When a C atom (in C7H9O2Si; bonded to 2 C and Si) of the adsorbed product of the step O-SiPh(OMe)2* + H2O → O-SiPh(OH)(OMe)* + MeOH (earlier: SiPh(OMe)3 binds at O-H and loses OMe as MeOH) on α-cristobalite SiO2(101) with 4.9 single silanols per nm² (coverage 0.61 per nm²) is calculated with r2SCAN ΔSCF on r2SCAN+rVV10 geometries (remark: its lab check passed, but had no case like this; the product may have lower forms), the C 1s binding energy (referenced to the vacuum level of the adsorbate-free surface, calibrated to one measured line) is 289.73 eV.